At the r2SCAN on r2SCAN+rVV10 geometries level, an m-HfO<sub>2</sub> (111) slab in vacuum (P21/c, 6 cation layers) (bare, doped with 2 Al for Hf and 1 O vacancy per 49 Å² cell, dopants in the second cation layer) (remark: the same calculation in r2SCAN+rVV10 missed its lab check) shows a segregation energy from the film's middle (negative if favorable) of -0.503 eV per Al.
According to PBEsol on r2SCAN+rVV10 geometries, a polar o-phase (Pca21) ZrO<sub>2</sub> (010) film with 6 layers of metal ions and vacuum on both sides (polar axis c, 2×1 cell, bare, doped with 2 Al for Zr and 1 O vacancy per 54 Å² cell, dopants in the second cation layer) (remark: the same calculation in r2SCAN+rVV10 missed its lab check; the doped film is only metastable with the dopants in the middle; includes a rearrangement of a face with the dopants in the middle) has a segregation energy from the film's middle (negative if favorable) of -0.074 eV per Al.